DFT results

According to r2SCAN+rVV10, the MgAg(110) [Pm-3m]/CdTe(110) [F-43m] interface has a shortest nearest-neighbor distance across the interface of 2.76 Å and an interface dipole Δ of -0.22 eV. According to r2SCAN+rVV10, the NiSi2(110) [Fm-3m]/ZnAs2(100) [P21/c] interface has a shortest nearest-neighbor distance across the interface of 2.33 Å and an interface dipole Δ of 0.42 eV. At the r2SCAN+rVV10 level, the SnTe(111) [Fm-3m]/BN(0001) [P63/mmc] interface shows an ideal work of separation (W_sep) of 0.20 J m⁻², a shortest nearest-neighbor distance across the interface of 3.46 Å and an interface dipole Δ of 0.28 eV. At the r2SCAN+rVV10 with HSE06 band edges level, ZnTe(110) [F-43m]/SiGe(110) [F-43m] shows a valence band lineup (ZnTe measured from SiGe) of -0.80 eV and a conduction band lineup (ZnTe measured from SiGe) of 0.22 eV. According to r2SCAN+rVV10 with HSE06 band edges, Ge(100) [Fd-3m]/SrTiO3(100) [Pm-3m] has a valence band lineup (Ge measured from SrTiO3) of 3.39 eV and a conduction band lineup (Ge measured from SrTiO3) of 0.72 eV. According to DFT (r2SCAN), GaN with an a-Si0.8In0.2O1.16N0.5 overlayer (remark: a learned potential made the glass) has an insulator density of 3.152 g/cm³ and a relative permittivity of the insulating film at optical frequencies of 2.865. According to r2SCAN+rVV10, Pbcm PbO(100) on I-42d AgInS2(101) has an ideal work of separation (W_sep) of 0.32 J m⁻², a shortest nearest-neighbor distance across the interface of 2.94 Å and an interface dipole Δ of -0.65 eV. According to r2SCAN+rVV10, the Ca-terminated CaSnO3(010) (orthorhombic perovskite type)/Rh(001) interface has a film–substrate separation of 2.23 Å. At the DFT (r2SCAN) level, Ir3Fe/a-ZrO2 (remark: a learned potential made the glass; this method failed a lab check: effective work function on HfO₂) shows a WF_eff of 4.738 eV. According to r2SCAN+rVV10 with HSE06 band edges, SiO2(101) [P41212]/Cr2O3(0001) [R-3c] has a valence band lineup (SiO2 measured from Cr2O3) of -2.10 eV and a conduction band lineup (SiO2 measured from Cr2O3) of 0.91 eV. At the r2SCAN with HSE06 band edges level, largely disordered AlCu/a-HfSiO4, interfacial oxygen 4.5 nm⁻² (remark: a learned potential made the glass; doubtful) shows a barrier height Φ_Bp of 4.737 eV. According to r2SCAN+rVV10, the TiSi2(010) [Cmcm]/NdS2(100) [P21/c] interface has a shortest nearest-neighbor distance across the interface of 2.40 Å and an interface dipole Δ of -0.96 eV. According to r2SCAN with HSE06 band edges, the PtZn–ZnSe(110) interface (remark: this method failed its lab check) has a barrier height Φ_Bn of 1.23 eV and a barrier height Φ_Bp of 1.06 eV. According to DFT (r2SCAN), the V3Pt–c-BN(001) interface has an interface energy of 3.29 J m⁻². According to r2SCAN+rVV10, P63/m Ti3Se4(10-10) on Fm-3m HfO2(110) (remark: this method failed a lab check: work of separation) has an ideal work of separation (W_sep) of 1.70 J m⁻². According to r2SCAN+rVV10, the ZrTe2(0001) [P-3m1]/SnF3(111) [Fm-3m] interface (remark: this method failed a lab check: work of separation) has an ideal work of separation (W_sep) of 0.18 J m⁻². According to DFT (r2SCAN), HfSr/a-Al2O3 (remark: a learned potential made the glass) has a work function of the separated electrode of 2.578 eV and a work of separation W_sep without relaxation of 2.660 J m⁻². According to r2SCAN+rVV10, the VIr3(100) [Pm-3m]/BaNb7O9(001) [P4/mmm] interface has an ideal work of separation (W_sep) of 2.13 J m⁻², a shortest nearest-neighbor distance across the interface of 2.15 Å and a contact potential difference of 2.27 eV. At the r2SCAN+rVV10 with HSE06 band edges level, Pm-3m K3AuO(110) on Fm-3m CaF2(110) shows a valence band lineup (K3AuO measured from CaF2) of 4.18 eV and a conduction band lineup (K3AuO measured from CaF2) of -3.91 eV. According to r2SCAN+rVV10 with HSE06 band edges, monolayer WSe2 on Sc(10-10) (remark: the sheet didn't stay whole; this method failed a lab check: a barrier's change between two contacts, against spectra) has a barrier height Φ_Bn of 0.83 eV and a barrier height Φ_Bp of 0.919 eV. According to r2SCAN with HSE06 band edges, the HfW2–F-terminated diamond(001) interface (remark: this method failed its lab check) has a barrier height Φ_Bn of 0.78 eV and a barrier height Φ_Bp of 4.52 eV. At the DFT (r2SCAN) level, the SrSi–SiGe(001) interface shows an interface energy of 0.17 J m⁻². At the r2SCAN+rVV10 level, the SiB3(110) [Imma]/CaPtO3(010) [Cmcm] interface shows an ideal work of separation (W_sep) of 4.58 J m⁻², a shortest nearest-neighbor distance across the interface of 1.63 Å and an interface dipole Δ of -2.69 eV. At the dielectric-dependent PBE0 level, 4H-SiC with an a-Mg0.6Zr0.4O1.4 overlayer (remark: a learned potential made the glass) shows a calculated gate dielectric bandgap of 6.017 eV. At the r2SCAN with HSE06 band edges level, the RhTe2–4H-SiC(0001) interface (remark: this method failed its lab check) shows a barrier height Φ_Bn of 1.36 eV and a barrier height Φ_Bp of 1.78 eV. At the r2SCAN+rVV10 level, the IrSi(010) (MnP type)/Ir(111) interface (remark: this method failed its lab check) shows a separation work of 4.44 J m⁻², a work of adhesion (lesser of the work of separation and twice the metal surface energy) of 4.44 J m⁻² and a Young's contact angle of 58 deg. According to r2SCAN+rVV10 with HSE06 band edges, a Ni2Si(001) [Pnma] contact on LaCuOSe(100) [P4/nmm] (remark: this method failed a lab check: a barrier's change between two metals on one substrate) has a barrier height Φ_Bn of 1.85 eV and a barrier height Φ_Bp of 0.78 eV. At the r2SCAN+rVV10 with HSE06 band edges level, Ca2Ge(100) [Pnma]/Ba3V2O8(0001) [R-3m] shows a valence band lineup (Ca2Ge measured from Ba3V2O8) of 4.94 eV and a conduction band lineup (Ca2Ge measured from Ba3V2O8) of 0.29 eV. According to r2SCAN+rVV10 with HSE06 band edges, the HfO2(110) (polar orthorhombic hafnia structure)/Cu3Au(111) interface has a barrier height Φ_Bn of 2.88 eV. At the HSE06 with spin–orbit coupling level, Al0.5Ga0.5As0.25P0.75/Al0.0625Ga0.9375As0.1875P0.8125 on Al0.1875Ga0.8125P(001) shows a conduction band lineup (Al0.0625Ga0.9375As0.1875P0.8125 measured from Al0.5Ga0.5As0.25P0.75) of 0.262 eV, a valence band lineup (Al0.5Ga0.5As0.25P0.75 measured from Al0.0625Ga0.9375As0.1875P0.8125) of -0.199 eV, a calculated energy gap of Al0.5Ga0.5As0.25P0.75 of 1.993 eV and a calculated energy gap of Al0.0625Ga0.9375As0.1875P0.8125 of 2.056 eV. At the DFT (r2SCAN) level, Mo2N on InAlAs2(001) shows an interface energy of 0.62 J m⁻². According to r2SCAN+rVV10, RuAl(110) on YF3(001) (β-YF3 structure) (remark: this method failed a lab check: a work of adhesion's change between two substrates) has a separation work of 0.72 J m⁻², a work of adhesion (lesser of the work of separation and twice the metal surface energy) of 0.72 J m⁻² and a Young's contact angle of 137 deg.